formula & space group & theory & theoretical density [g/cm3] & decomposition energy ΔE$_{d}$ (compound minus competing phases) [meV atom⁻¹] & atomisation energy per atom [eV/atom] \\
\hline
AlI3Cl4 & Pmn21 & r2SCAN+rVV10 & 3.26 & 59 & 2.61 \\